Computed values

formula, symmetry, system, method, remark, result, lab value
Ba4ZrPb3O12, Im-3m, -, SevenNet-0 (machine-learned potential), -, bulk modulus B 107 GPa, -
VPt3 (111), Pm-3m, 4.5 Å film, LDA, -, work function 5.81 eV, -
TiNbCN (11-20), R3m, 4.6 Å film, PBEsol, -, E_surf 3.26 J/m^2, -
ordered Rb0.5Na0.5F (110), P4/mmm, 7.9 Å film, LDA, -, ionization energy 5.78 eV, -
YNi5, P6/mmm, -, r²SCAN, -, DOS within ~0.4 eV of EF 0.886 states/eV per atom; spin polarization ratio near the Fermi energy -53.23 %; largest single-site spin moment (m_max) 0.527 μ_B, -
CSi7, P-4m2, "B_Si defect (site 2 of 4), 1 in 28", r²SCAN, -, DOS within ~0.4 eV of EF 0.105 states/eV per atom, -
ZrMoSi, Fmmm, "V_Zr (q = 0) defect, 24-atom cell, from the pure elements", PBE, -, ΔEf 1.76 eV, -
D019 MoCo3 (10-10), -, 4.4 Å film, PET-OMat-S (machine-learned potential), -, E_surf 2.74 J/m^2, -
lithium iodide (110), Fm-3m, 17.0 Å film, PBE, -, ionization energy 5.91 eV, LiI (Fm-3m): ionisation energy 7.3 eV (photoemission threshold)
stannite-type CCdTS, -, "V_Cd (q = 0) defect, 32-atom cell, from the pure elements", r2SCAN+rVV10, -, ΔEf 2.28 eV, -
L12 Ag3Mg (111), -, 4.8 Å film, PBE+D3(BJ), doubtful: it includes the strain energy of another functional's geometry, E_surf 1.22 J/m^2, -
Fe3Sn (0001), P63/mmc, 8.5 Å film, LDA (VWN), -, net magnetization 1.65 μ_B/atom, -